Simulation summary

Task: estimate the r²SCAN on HSE06 geometries result for an As atom occupying an In lattice site (AsIn) in InP (indium phosphide) (charge +1, spin 1/2, about Td symmetry, nucleus: In with 4 P at 2.55 to 2.56 Å, 6.47 Å from the atom with the most spin, mean of 12 alike) (remark: the isotropic part lacks core polarization; in a test radical the isotropic part was over 25% off the all-electron value).
Answer: ¹¹⁵In isotropic hyperfine constant -3.02 MHz and ¹¹⁵In dipolar hyperfine coupling T (A∥ = A_iso + 2T) -0.19 MHz

Task: estimate the DD-PBE0 on HSE06 geometries result for Ga on In's site next to N on O's site in bixbyite In2O3 [Ia-3] (charge +3, spin 1, on the In site with 6 O at a mean 2.19 Å, about C1 symmetry, nucleus: In with 6 O at 2.09 to 2.48 Å, 3.36 Å from the atom with the most spin) (remark: the ground state is unsure; the isotropic part lacks core polarization).
Answer: ¹¹⁵In isotropic hyperfine constant 2.13 MHz and ¹¹⁵In dipolar hyperfine coupling T (A∥ = A_iso + 2T) 2.81 MHz